Computed values

compound & space group & method & cell volume per atom [Å3/atom] \\
\hline
Hf2GeSi3 & I-4m2 & r2SCAN meta-GGA & 17 \\